Compound & Symmetry & System & Method & Remark & Isotropic ¹¹B hyperfine coupling a [MHz] & Axial ¹¹B hyperfine coupling b (A∥ = a + 2b) [MHz] & Quadrupole coupling eQVzz/h of ¹¹B [MHz] & Net spin on the atom (in its Voronoi cell) [electrons] \\
\hline
BN & F-43m & Mn on B's site, charge +1, spin 1/2, about D2d symmetry, nucleus: B with 4 N at 1.54 to 1.57 Å, 2.61 Å from the atom with the most spin, mean of 4 alike & PBEsol on HSE06 geometries & not a gapped ground state in this method & 11.2 & 1.94 & 0.47 & 0.010 \\
MgO & Fm-3m, #225 & missing Mg atom complexed with B at the Mg position, charge 0, spin 1/2, about Cs symmetry, nucleus: B with 3 O at 1.39 to 1.45 Å and 2 Mg at 2.40 Å, part of the defect, 3.34 Å from the atom with the most spin & DD-PBE0 on HSE06 geometries & HSE06, which gave the structure, may spread the hole too far & -0.78 & 0.61 & 3.54 & -0.001 \\